compound  space group  case  theory  remark  result
the reaction SiH3Cl* → SiH2Cl* + H* on Co/Si-terminated CoSi(100) precovered with 13.7 Si per nm²  -  1.17 nm² cell  r2SCAN+rVV10//rev-vdW-DF2  the same calculation in rev-vdW-DF2 missed its lab check on clean surfaces' barriers; the slab's lower magnetic state isn't used  activation barrier relative to the adsorbed reactant 0.50 eV; reverse activation barrier from the separately adsorbed products 1.52 eV; E_TS − E(gas-phase reactant) 0.14 eV
Ni(CH3N(CH3)CH2C(CH3)O)(dmap) adsorbed on Al-terminated NiAl(100)  -  dmap: 1-dimethylamino-2-propoxide  rev-vdW-DF2  close to its periodic image, so may depend on the cell's size  net QTAIM charge on the adsorbate -3.48 e; adsorption-induced work function shift Δφ for a surface area of 1.49 nm² per adsorbate -1.30 eV; harmonic ν_max of the adsorbate 3069 1/cm
amorphous In-Ga oxide (In:Ga = 2:1)  -  O atom (bonded to 2 In and 1 Ga; 3.27 Å from the defect) at interstitial H (charge +1; as a hydroxyl; nearest metals In at 2.5 Å, In at 2.5 Å, In at 2.8 Å, In at 3.0 Å and In at 3.1 Å)  DFT (r2SCAN)  not checked against measurements; a learned potential made the glass; without the cell's charged background, about 0.2 eV higher per unit of positive charge; with the core hole its sign may differ  initial-state O 1s core-level binding energy shift relative to the O average in the defect-free film -0.01 eV; O 1s binding energy shift without final-state effects, relative to the same atom in the absence of the defect 0.06 eV
h-BN  P63/mmc  O on N's site next to O on N's site, at the measured lattice, charge -1, spin 1/2, about C1 symmetry, nucleus: O with 2 B at 1.37 Å, part of the defect, 2.56 Å from the atom with the most spin  hybrid DFT (HSE06)  -  principal component of A(¹⁷O) with the smallest absolute value -3.17 MHz; principal component of A(¹⁷O) with the second-largest magnitude -3.44 MHz; largest-magnitude principal value of the ¹⁷O hyperfine tensor -5.35 MHz; core-polarization contribution to the ¹⁷O isotropic hyperfine coupling constant 0.25 MHz
short-circuited TiN(111)/Pca2_1-Hf₀.₅Zr₀.₅O₂(001)/TiN(111) heterostructure with each electrode terminated by its Ti plane  -  8 cation planes thick, ordered alloy, rock-salt TiN strained to fit the film, single domain, polarization counted from cubic fluorite, with Ge in place of all the outermost cations at its top interface, at the bottom electrode  r2SCAN+rVV10  this method missed its lab check; an interface reacted; includes any change in the interface's bonding  n-type Schottky barrier for P away from the electrode relative to P toward it 0.55 eV; effective screening length λ_eff 0.054 Å
4H-SiC  P63mc  Mg on Si's site next to a vacancy of Si, on the quasi-cubic site of Si and the quasi-cubic site of Si, net spin 0 μB at charge 0 and 1 μB at charge -1, in a metastable form at charge 0  DD-r2SCAN  the same atoms are lower as another defect; may be a broken-symmetry spin state; such barriers missed their lab check, and real ones can be far lower  hole capture barrier from Marcus theory (initial charge state -1) 0.13 eV
ζ-Nb₂O₅  -  B dopant on a Nb site (BNb), each chemical potential set to the energy per atom of the pure element  rev-vdW-DF2 with HSE06 band edges  not checked against measurements  E_form (E_F at midgap) 5.06 eV; preferred defect charge q with the electron chemical potential at mid-gap -2 e
a regular Si-Si bond with added 2 Cl near the interface of nitrided SiO2 on Si(001)  -  1.2 Å into the Si from interface 1  TASK  one site in one model; a metastable level in HSE06; includes a wider rearrangement of the stack; the defect moves or rebonds away from this site; the same calculation in HSE06 missed its lab check  E(+2/+1) − E_V, with E_V of Si 0.07 eV
aqueous cleavage of the Ge-Ge bond of Ge(GeH3)(OH)2-GeH3 (a cluster model of germanium) by two HF  -  microsolvated by 3 additional H2O, c(preassociated etchant) = 1 mol/L, associative path  r2SCAN-D4/SMD//B3LYP-D4  this method missed its lab check  Gibbs energy change ΔG for forming the prereaction complex from the separated reactants at 25 °C 9.5 kJ mol⁻¹; ΔG(separated reactants → product complex) at 25 °C -1.0 kJ mol⁻¹
amorphous indium zinc oxide with an atomic In:Zn ratio of 1:2  -  O atom (of those within 4 Å) whose 1s level changes most at an O vacancy (charge +2)  LAK with a full core hole on r2SCAN geometries  such values missed their lab check; a learned potential made the glass; some sites aren't minima in HSE06; some sites include a lasting rearrangement of the glass  mean O K-edge absorption onset over 31 sites (cross-section threshold 0.25 Mb, 1 eV broadening, calibrated to the measured ZnO peak) 531.37 eV; lowest O K-edge XAS onset energy among 31 sites (at a cross section of 0.25 Mb, broadened by 1 eV, aligned to the experimental ZnO peak) 530.11 eV; maximum O K-edge absorption onset over 31 sites (cross-section threshold 0.25 Mb, 1 eV broadening, calibrated to the measured ZnO peak) 532.06 eV; 1σ spread in the O K-edge onset energy across 31 sites 0.40 eV; average O K-edge NEXAFS onset energy (3 sites each bonded to 2 In and 1 Zn, 0.25 Mb cross-section criterion, 1 eV broadening, aligned using the experimental ZnO peak) 531.20 eV; average O K-edge NEXAFS onset energy (8 sites each bonded to 2 In and 2 Zn, 0.25 Mb cross-section criterion, 1 eV broadening, aligned using the experimental ZnO peak) 531.50 eV
vitreous LaAlO₃  -  reaction La-O + HBr → La-Br + H-O of one molecule with one La-O bond, product configuration, at one 2.45 Å La–O bond chosen for a low transition state, attacked La bonded to 7 O, leaving O bonded to 1 Al and 2 La at 96° and 122° to it  r2SCAN+rVV10  a learned potential made the glass; other bonds change too; the molecule falls apart with no barrier; the attacked bond doesn't fully break  net Bader charge of the lanthanum atom under attack 2.17 e; net atomic charge of the leaving O from Bader analysis -1.49 e; QTAIM charge of the molecule's Br atom -0.71 e; partial charge (Bader) on the transferred H 0.64 e
aqueous [Ga(C5H8NO2)(H2O)4]²⁺  -  octahedral, singlet, ligand bound by 1 amine N and 1 carboxyl O; ligand, in any protonation state: L-prolinate  ωB97M-V/SMD//B3LYP-D4 with no outer waters  -  Ga–O(carboxyl) Wiberg bond index 0.49; Wiberg index of the gallium–amine nitrogen bond 0.45; lowest Wiberg index between gallium and an aqua ligand 0.37; max. WBI(Ga–OH2) 0.39